Q: What does r2SCAN give for Au3FrS2 [P-3m1, No. 164]?
A: The electron effective mass is 0.36 m₀.